DFT results

BEEF-vdW on rev-vdW-DF2 geometries run on clean cobalt (0001) surface, ordered monolayer of the phosphonic acid C6H7O3P (R-PO(OH)2 → RPO3* + H2, R = phenyl), 3.17 molecules/nm², 1 per cell (remark: not checked against measurements; uncertain by about 0.2 μB) finished: change in the ferromagnetic slab's spin moment on coating = 0.4 μB per molecule